First-principles data

crystal, system, functional, Bader charge on the reacting Mo atom in the transition state [e], Bader charge on the reacting C atom in the transition state [e], Bader charge on the reacting H atom in the transition state [e], Bader charge on the reacting N atom in the transition state [e]
α-cristobalite SiO2(101) with 4.9 single silanols per nm², "reaction O-Mo(NMe2)3* → O-Mo(NMe2)(NMeCH2)* + HNMe2 (hydrogen transfer between ligands; following O-H* + Mo(NMe2)4 → O-Mo(NMe2)3* + HNMe2; the grafted Mo is bonded to one O of the surface), 1.63 nm² cell", r²SCAN+rVV10, 1.90, 0.12, 0.33, -1.14